First-principles data

[HSE06 ΔSCF on r2SCAN geometries] amorphous InGaZnO4 of low density (4.75 g/cm³), O atom (neighbours Ga at 1.82 Å (which has 3 O), Ga at 1.89 Å (4 O), In at 2.22 Å (5 O); 2.98 Å from the defect) at an O vacancy (charge +2; the missing O was bonded to 1 Ga and 2 Zn; nearest metals Ga at 2.5 Å, Zn at 2.8 Å, Zn at 2.9 Å, In at 3.0 Å and Ga at 3.7 Å) (remark: not checked against measurements; a learned potential made the glass; without the cell's charged background, about 0.2 eV higher per unit of positive charge): XPS chemical shift ΔEb of the O 1s level relative to its mean in the defect-free film = 1.13 eV